First-principles data

compound, symmetry, method, result
As4Ca3Pd2Rh2, No. 164, r2SCAN, "electrons per atom (filled shells, As 4p) 4.0; band centre from the Fermi level (filled shells, As 4p) -3.35 eV"
O8RuSnSr4, No. 123, r2SCAN, "electrons per atom (filled shells, Sn 5s) 0.6; band centre from the Fermi level (filled shells, Sn 5s) -8.34 eV; electrons per atom (filled shells, Sn 5p) 0.9; band centre from the Fermi level (filled shells, Sn 5p) -5.59 eV; electrons per atom (filled shells, Ru 4d) 5.9; band centre from the Fermi level (filled shells, Ru 4d) -4.04 eV"
KNi4O12P3, No. 58, r²SCAN+U, "electrons per atom (filled shells, K 3p) 6.0; band centre from the valence band top (filled shells, K 3p) -11.70 eV; electrons per atom (filled shells, Ni 3d) 8.2; band centre from the valence band top (filled shells, Ni 3d) -2.90 eV; electrons per atom (filled shells, P 3p) 1.1; band centre from the valence band top (filled shells, P 3p) -5.79 eV"
YScPt, P-62m, r2SCAN, "electrons per atom (filled shells, Y 4d) 2.1; band centre from the Fermi level (filled shells, Y 4d) -1.99 eV; electrons per atom (filled shells, Sc 3d) 1.8; band centre from the Fermi level (filled shells, Sc 3d) -1.86 eV; electrons per atom (filled shells, Pt 5d) 8.9; band centre from the Fermi level (filled shells, Pt 5d) -3.65 eV"
AcCsO3Zn, No. 11, r2SCAN, "electrons per atom (filled shells, Cs 5p) 5.9; band centre from the valence band top (filled shells, Cs 5p) -7.60 eV; electrons per atom (filled shells, Zn 3d) 9.9; band centre from the valence band top (filled shells, Zn 3d) -5.01 eV; electrons per atom (filled shells, Ac 6d) 1.2; band centre from the valence band top (filled shells, Ac 6d) -1.64 eV"
Ba2Ga2O5, No. 74, r2SCAN, "electrons per atom (filled shells, O 2p) 5.1; band centre from the valence band top (filled shells, O 2p) -1.73 eV"
Ni5Cu4, I4/mmm, r2SCAN, "electrons per atom (filled shells, Ni 3d) 8.9; band centre from the Fermi level (filled shells, Ni 3d) -1.86 eV; electrons per atom (filled shells, Cu 3d) 9.8; band centre from the Fermi level (filled shells, Cu 3d) -3.04 eV"
AgErTe2, No. 113, r²SCAN+rVV10, "electrons per atom (filled shells, Ag 4d) 9.9; band centre from the valence band top (filled shells, Ag 4d) -4.18 eV; electrons per atom (filled shells, Er 5d) 2.0; electrons per atom (filled shells, Te 5s) 1.7; band centre from the valence band top (filled shells, Te 5s) -11.18 eV; electrons per atom (filled shells, Te 5p) 4.6"
C4H12Br4CuN2, No. 15, r²SCAN+rVV10, "electrons per atom (filled shells, C 2p) 2.8; band centre from the valence band top (filled shells, C 2p) -5.90 eV; electrons per atom (filled shells, Br 4p) 5.6; band centre from the valence band top (filled shells, Br 4p) -1.43 eV"
CaRh2Sn, No. 123, r2SCAN, "electrons per atom (filled shells, Rh 4d) 8.7; band centre from the Fermi level (filled shells, Rh 4d) -2.14 eV; electrons per atom (filled shells, Sn 5s) 1.4; band centre from the Fermi level (filled shells, Sn 5s) -8.21 eV; electrons per atom (filled shells, Sn 5p) 2.8; band centre from the Fermi level (filled shells, Sn 5p) -3.42 eV"
Sb3TeY4, No. 47, r²SCAN+rVV10, "electrons per atom (filled shells, Te 5s) 1.6; band centre from the Fermi level (filled shells, Te 5s) -12.64 eV; electrons per atom (filled shells, Te 5p) 4.6; band centre from the Fermi level (filled shells, Te 5p) -4.32 eV"
SrZnHf2N4, Cmcm, r2SCAN, "electrons per atom (filled shells, Zn 3d) 9.9; band centre from the valence band top (filled shells, Zn 3d) -6.61 eV; electrons per atom (filled shells, Hf 5d) 2.1; band centre from the valence band top (filled shells, Hf 5d) -3.36 eV; electrons per atom (filled shells, N 2p) 4.4; band centre from the valence band top (filled shells, N 2p) -2.67 eV"
AuNTi2, No. 63, r2SCAN, "electrons per atom (filled shells, Ti 3d) 2.7; band centre from the Fermi level (filled shells, Ti 3d) -2.63 eV; electrons per atom (filled shells, Au 5d) 9.6; band centre from the Fermi level (filled shells, Au 5d) -5.05 eV; electrons per atom (filled shells, N 2p) 4.1; band centre from the Fermi level (filled shells, N 2p) -5.56 eV"
La2Sn5, No. 65, r2SCAN, "electrons per atom (filled shells, Sn 5p) 2.4; band centre from the Fermi level (filled shells, Sn 5p) -2.45 eV"
Cs6InP3, No. 11, r²SCAN+rVV10, "electrons per atom (filled shells, Cs 5p) 5.9; band centre from the valence band top (filled shells, Cs 5p) -9.70 eV; electrons per atom (filled shells, In 5s) 1.1; band centre from the valence band top (filled shells, In 5s) -5.41 eV; electrons per atom (filled shells, In 5p) 2.0; electrons per atom (filled shells, P 3p) 4.5"
ordered Sr0.5Ca0.5Pd2Sn, No. 187, r2SCAN, "electrons per atom (filled shells, Pd 4d) 9.5; band centre from the Fermi level (filled shells, Pd 4d) -3.00 eV; electrons per atom (filled shells, Sn 5s) 1.5; band centre from the Fermi level (filled shells, Sn 5s) -7.75 eV; electrons per atom (filled shells, Sn 5p) 3.1; band centre from the Fermi level (filled shells, Sn 5p) -2.84 eV"
BiMgMnO6, P-1, r2SCAN, "electrons per atom (filled shells, O 2p) 4.9; band centre from the valence band top (filled shells, O 2p) -2.70 eV"
C9H10Br2O, P-1, r²SCAN+rVV10, "electrons per atom (filled shells, Br 4p) 5.1; band centre from the valence band top (filled shells, Br 4p) -2.20 eV"
Ge4Ir2Y3, No. 12, r2SCAN, "electrons per atom (filled shells, Y 4d) 2.1; band centre from the Fermi level (filled shells, Y 4d) -2.85 eV; electrons per atom (filled shells, Ir 5d) 8.1; band centre from the Fermi level (filled shells, Ir 5d) -2.77 eV; electrons per atom (filled shells, Ge 4s) 1.4; band centre from the Fermi level (filled shells, Ge 4s) -9.12 eV"
Cu8GaGe2, Immm, r2SCAN, "electrons per atom (filled shells, Cu 3d) 9.7; band centre from the Fermi level (filled shells, Cu 3d) -3.40 eV; electrons per atom (filled shells, Ga 4s) 1.3; band centre from the Fermi level (filled shells, Ga 4s) -7.44 eV; electrons per atom (filled shells, Ga 4p) 3.0; band centre from the Fermi level (filled shells, Ga 4p) -3.80 eV"
CuLu2S4Tl, No. 63, r2SCAN, "electrons per atom (filled shells, Cu 3d) 9.7; band centre from the valence band top (filled shells, Cu 3d) -2.17 eV; electrons per atom (filled shells, S 3p) 4.8; band centre from the valence band top (filled shells, S 3p) -3.42 eV"
As4BiLa6, No. 63, r²SCAN+rVV10, "electrons per atom (filled shells, La 5d) 2.0; electrons per atom (filled shells, La 4f) 0.1; band centre from the Fermi level (filled shells, La 4f) -2.05 eV; electrons per atom (filled shells, Bi 6s) 1.6; band centre from the Fermi level (filled shells, Bi 6s) -10.87 eV; electrons per atom (filled shells, Bi 6p) 3.8"
InLa2Sc, No. 139, r2SCAN, "electrons per atom (filled shells, In 5s) 1.2; band centre from the Fermi level (filled shells, In 5s) -5.42 eV; electrons per atom (filled shells, In 5p) 2.3; band centre from the Fermi level (filled shells, In 5p) -1.51 eV"
Ga2LaMgPd, No. 44, r2SCAN, "electrons per atom (filled shells, La 5d) 2.1; band centre from the Fermi level (filled shells, La 5d) -2.09 eV; electrons per atom (filled shells, La 4f) 0.2; band centre from the Fermi level (filled shells, La 4f) -1.47 eV; electrons per atom (filled shells, Pd 4d) 9.4; band centre from the Fermi level (filled shells, Pd 4d) -3.29 eV"
Ir3Sc2Zn, No. 164, r2SCAN, "electrons per atom (filled shells, Sc 3d) 1.9; band centre from the Fermi level (filled shells, Sc 3d) -2.80 eV; electrons per atom (filled shells, Ir 5d) 8.2; band centre from the Fermi level (filled shells, Ir 5d) -2.61 eV; electrons per atom (filled shells, Zn 3d) 10; band centre from the Fermi level (filled shells, Zn 3d) -6.91 eV"
ordered Cs0.5K0.5TlBr2, No. 10, r²SCAN+rVV10, "electrons per atom (filled shells, Cs 5p) 6.0; band centre from the valence band top (filled shells, Cs 5p) -7.12 eV; electrons per atom (filled shells, K 3p) 6.0; band centre from the valence band top (filled shells, K 3p) -12.68 eV; electrons per atom (filled shells, Tl 6s) 2.0; band centre from the valence band top (filled shells, Tl 6s) -3.55 eV"
CoLa6Ru, No. 148, r2SCAN, "electrons per atom (filled shells, Ru 4d) 7.4; band centre from the Fermi level (filled shells, Ru 4d) -2.30 eV"
AlPdSrZn2, No. 44, r2SCAN, "electrons per atom (filled shells, Pd 4d) 9.5; band centre from the Fermi level (filled shells, Pd 4d) -3.35 eV; electrons per atom (filled shells, Zn 3d) 10; band centre from the Fermi level (filled shells, Zn 3d) -7.43 eV; electrons per atom (filled shells, Al 3p) 2.9; band centre from the Fermi level (filled shells, Al 3p) -2.61 eV"
NbPd2Te3, No. 11, r²SCAN+rVV10, "electrons per atom (filled shells, Te 5p) 4.2; band centre from the Fermi level (filled shells, Te 5p) -3.15 eV"
Ba3Fe2O21Ta6, No. 15, r²SCAN+U, "electrons per atom (filled shells, Ba 5p) 5.9; band centre from the valence band top (filled shells, Ba 5p) -10.70 eV; electrons per atom (filled shells, Fe 3d) 5.6; band centre from the valence band top (filled shells, Fe 3d) -5.52 eV; electrons per atom (filled shells, Ta 5d) 2.3; band centre from the valence band top (filled shells, Ta 5d) -3.87 eV"
C4FeLu2, No. 72, r2SCAN, "electrons per atom (filled shells, C 2p) 3.2; band centre from the Fermi level (filled shells, C 2p) -5.05 eV"
In2S6Zn3, No. 156, r²SCAN+rVV10, "electrons per atom (filled shells, Zn 3d) 10; band centre from the valence band top (filled shells, Zn 3d) -6.87 eV; electrons per atom (filled shells, In 5s) 0.9; band centre from the valence band top (filled shells, In 5s) -7.78 eV; electrons per atom (filled shells, In 5p) 1.5; electrons per atom (filled shells, S 3p) 4.9"